{"compound": "Na2MgSiS4", "space_group": "I-42m", "method": "r2SCAN+rVV10", "shear modulus [GPa]": 17, "Young's modulus [GPa]": 44}
{"compound": "AlBPN", "space_group": "R3m, rhombohedral", "method": "DFT-r2SCAN", "shear modulus [GPa]": 128, "Young's modulus [GPa]": 310}
{"compound": "InHf2O4N", "space_group": "Cmcm", "method": "DFT-r2SCAN", "shear modulus [GPa]": 68, "Young's modulus [GPa]": 180}
{"compound": "β-B₂O₃", "method": "DFT-r2SCAN", "shear modulus [GPa]": 171, "Young's modulus [GPa]": 386, "measured": "B2O3 (amorphous): Young's modulus = 17.4 GPa (293 K); B2O3 (amorphous, glass): shear modulus = 6.55 GPa (298 K)"}
{"compound": "AgHg2InS4", "space_group": "I-42m", "method": "DFT-r2SCAN", "shear modulus [GPa]": 15, "Young's modulus [GPa]": 40}
{"compound": "CaCdO2", "space_group": "R-3m", "method": "r2SCAN+rVV10", "shear modulus [GPa]": 62, "Young's modulus [GPa]": 162}
{"compound": "Zn₃Be₁₁S₁₃", "space_group": "P1, triclinic", "method": "DFT-r2SCAN", "shear modulus [GPa]": 49, "Young's modulus [GPa]": 121}
{"compound": "Cu₂NiGeO₄", "space_group": "P2/m, monoclinic", "method": "r2SCAN+U", "shear modulus [GPa]": 62, "Young's modulus [GPa]": 166}
{"compound": "Ti3W", "space_group": "P21/m", "method": "DFT-r2SCAN", "shear modulus [GPa]": 48, "Young's modulus [GPa]": 128}
{"compound": "Ni3N", "space_group": "P6322", "method": "DFT-r2SCAN", "shear modulus [GPa]": 80, "Young's modulus [GPa]": 213}
{"compound": "Cs₅NiO₄", "space_group": "Pbca, orthorhombic", "method": "r2SCAN+U", "shear modulus [GPa]": 6, "Young's modulus [GPa]": 16}
{"compound": "Tm3O4F", "space_group": "C2/m", "method": "DFT-r2SCAN", "shear modulus [GPa]": 69, "Young's modulus [GPa]": 179}
{"compound": "Sb₂O₃F₃", "space_group": "R32, rhombohedral", "method": "DFT-r2SCAN", "shear modulus [GPa]": 43, "Young's modulus [GPa]": 98}
{"compound": "AgCuRh₂O₄", "space_group": "R3̄m, rhombohedral", "method": "DFT-r2SCAN", "shear modulus [GPa]": 42, "Young's modulus [GPa]": 118}
{"compound": "MgTi₂Ta₂N₆", "space_group": "C2, monoclinic", "method": "DFT-r2SCAN", "shear modulus [GPa]": 159, "Young's modulus [GPa]": 388}
{"compound": "TiNbBi₂", "space_group": "P4mm, tetragonal", "method": "r2SCAN+D4", "shear modulus [GPa]": 20, "Young's modulus [GPa]": 53}
{"compound": "ordered Ga₀.₅Al₀.₅Bi", "space_group": "I4̄2d, tetragonal", "method": "DFT (LDA)", "shear modulus [GPa]": 23, "Young's modulus [GPa]": 60}
{"compound": "CsBaP", "space_group": "Pnma, orthorhombic", "method": "r2SCAN+rVV10", "shear modulus [GPa]": 11, "Young's modulus [GPa]": 28}
{"compound": "CsSrAsSe4", "space_group": "P21", "method": "r2SCAN+rVV10", "shear modulus [GPa]": 9, "Young's modulus [GPa]": 22}
{"compound": "Mg₃Se₂S", "space_group": "P6₃/mmc, hexagonal", "method": "r2SCAN+rVV10", "shear modulus [GPa]": 45, "Young's modulus [GPa]": 111}
{"compound": "Cu15Zn8GeS24", "space_group": "P3m1", "method": "DFT-r2SCAN", "shear modulus [GPa]": 25, "Young's modulus [GPa]": 69}
{"compound": "Li₂MgSn₂Te₄", "space_group": "R3̄m, rhombohedral", "method": "r2SCAN+rVV10", "shear modulus [GPa]": 20, "Young's modulus [GPa]": 51}
{"compound": "Y4N3", "space_group": "I-43m", "method": "DFT-PBEsol", "shear modulus [GPa]": 89, "Young's modulus [GPa]": 215}
{"compound": "Bi₂O₃", "space_group": "C2/c, monoclinic", "method": "r2SCAN+rVV10", "shear modulus [GPa]": 24, "Young's modulus [GPa]": 58, "measured": "Bi2O3 (β (tetragonal)): Young's modulus = 90 GPa (490 nm film on fused quartz, (021) oriented, nanoindentation)"}
{"compound": "Sc₂HfSe₄", "space_group": "Cmmm, orthorhombic", "method": "DFT-r2SCAN", "shear modulus [GPa]": 45, "Young's modulus [GPa]": 111}
{"compound": "ScMo₂B₆", "space_group": "R3̄m, rhombohedral", "method": "DFT-r2SCAN", "shear modulus [GPa]": 236, "Young's modulus [GPa]": 546}
{"compound": "GeIr₂Te₃", "space_group": "P2₁, monoclinic", "method": "r2SCAN+rVV10", "shear modulus [GPa]": 90, "Young's modulus [GPa]": 223}
{"compound": "MgMo₂N₄H₂", "space_group": "P3̄m1, trigonal", "method": "r2SCAN+rVV10", "shear modulus [GPa]": 104, "Young's modulus [GPa]": 247}
{"compound": "RbTe₂O₆", "space_group": "C2/m, monoclinic", "method": "DFT-r2SCAN", "shear modulus [GPa]": 59, "Young's modulus [GPa]": 144}
{"compound": "Hf₄GeSe₉", "space_group": "R3̄m, rhombohedral", "method": "r2SCAN+rVV10", "shear modulus [GPa]": 21, "Young's modulus [GPa]": 52}
{"compound": "TlCu₂S₂", "space_group": "I4/mmm, tetragonal", "method": "r2SCAN+rVV10", "shear modulus [GPa]": 22, "Young's modulus [GPa]": 58}
{"compound": "ordered Hg₀.₅Cd₀.₂₅Zn₀.₂₅Se", "space_group": "I4̄2m, tetragonal", "method": "r2SCAN+rVV10", "shear modulus [GPa]": 16, "Young's modulus [GPa]": 44}